an O vacancy with added H near the interface of GeO2 on Ge(001), 0.4 Å into the amorphous GeO2 from interface 1 by DFT (r2SCAN) (remark: one site in one model; one charge is only metastable; the passivant doesn't stay bonded at the defect; the same calculation in HSE06 missed its lab check) -> +3/+2 CTL with respect to the VBM of Ge -0.55 eV, +3/+1 CTL with respect to the VBM of Ge -1.07 eV, +2/+1 CTL with respect to the VBM of Ge -1.59 eV, 0/-1 CTL with respect to the VBM of Ge -0.04 eV